First-principles data

tetragonal ZrO2:Ge (P42/nmc, Ge at 6.25% of cations), film constrained in plane to the (001) net of the polar phase, biaxially strained by +1%, own lowest-energy orientation, alloy modeled by one Zr30Ge2O64 SQS by r²SCAN+rVV10 (remark: the tetragonal cell is distorted, and is tetragonal only on average) => mean net Bader charge of Ge 2.50 e, mean net Bader charge of Zr 2.69 e, mean net Bader charge of O -1.34 e
polar orthorhombic (Pca21) Hf0.5Zr0.5O2 with Ge on 6.25% of the cation sites, (001) film at -3% biaxial strain, one quasi-random Hf15Zr15Ge2O64 cell by r²SCAN+rVV10 => mean net Bader charge of Ge 2.50 e, mean net Bader charge of Hf 2.72 e, mean net Bader charge of Zr 2.69 e, mean net Bader charge of O -1.34 e
Ge:ZrO2 (monoclinic P21/c, 12.5% cation substitution, adjacent cation planes ⊥ polar-phase a axis filled in sequence), Zr28Ge4O64 periodic cell, no epitaxial constraint, relaxed lattice by r²SCAN+rVV10 => mean net Bader charge of Ge 2.51 e, mean net Bader charge of Zr 2.68 e, mean net Bader charge of O -1.33 e
HfO2 + 25 at.% Ge (cation basis), orthorhombic Pbca, antipolar, fully relaxed, single Hf24Ge8O64 SQS by r²SCAN+rVV10 => mean net Bader charge of Ge 2.51 e, mean net Bader charge of Hf 2.73 e, mean net Bader charge of O -1.34 e
Ge-doped t-Hf0.5Zr0.5O2 (P42/nmc) with 6.25% cation substitution and 3.12% of O sites vacant, the vacancies left uncompensated, fully relaxed, single Hf15Zr15Ge2O62 SQS by r²SCAN+rVV10 => mean net Bader charge of Ge 1.34 e, mean net Bader charge of Hf 2.73 e, mean net Bader charge of Zr 2.69 e, mean net Bader charge of O -1.35 e
Pca2_1 ZrO2:Ge with 3.12% Ge on the cation sublattice and 3.12% uncompensated O vacancies on the O sublattice, fully relaxed, single Zr31GeO62 SQS by r²SCAN+rVV10 => mean net Bader charge of Ge 0.36 e, mean net Bader charge of Zr 2.68 e, mean net Bader charge of O -1.34 e
Ge-doped polar orthorhombic Hf0.5Zr0.5O2 (Pca2₁) with Ge on 18.8% of cation sites, fully relaxed, single Hf13Zr13Ge6O64 SQS by r²SCAN+rVV10 (remark: the polar phase is strongly distorted) => mean net Bader charge of Ge 2.52 e, mean net Bader charge of Hf 2.73 e, mean net Bader charge of Zr 2.69 e, mean net Bader charge of O -1.34 e
monoclinic (P21/c) ZrO2 with Ge on 6.25% of the cation sites and uncompensated vacancies on 3.12% of the O sites, stress-free, one quasi-random Zr30Ge2O62 cell by r²SCAN+rVV10 => mean net Bader charge of Ge 1.37 e, mean net Bader charge of Zr 2.68 e, mean net Bader charge of O -1.34 e